Calculated properties

At the r2SCAN+rVV10 level, the band of the Hf-Cl stretch of Cl bonded to Hf (2 modes per cell) at the reacting site after the step O-H* + HfCl4 → O-HfCl3* + HCl on trimethylsilylated α-cristobalite SiO<sub>2</sub>(101) (2.4 OSiMe3/nm², 2.4 OH/nm²) (1.6 nm² cell) (remark: such values missed their lab check in r2SCAN+rVV10; one of several forms of this termination; the product may have lower forms; less sure, as it couples to atoms that were held) shows a harmonic wave number of the lowest-energy mode in the band of 370 cm^-1 and a position of the band's highest-lying mode in the harmonic approximation of 393 cm^-1.
At the r2SCAN+rVV10 level, the band of the scissor of NH2 bonded to Si (7 modes per cell) at the reacting site before the step N-H* + HfI4 → N-HfI3* + HI on (0001) face of beta-Si<sub>3</sub>N<sub>4</sub> carrying 6.0 NH<sub>2</sub> sites and 6.0 NH sites per nm² (1.5 nm² cell) (remark: such values missed their lab check in r2SCAN+rVV10) shows a harmonic wave number of the lowest-energy mode in the band of 1522 cm^-1, a position of the band's highest-lying mode in the harmonic approximation of 1540 cm^-1, a harmonic vibrational frequency for an electric field normal to the surface of 1540 cm^-1 and an IR frequency in the harmonic approximation, with the E-field along the surface of 1523 cm^-1.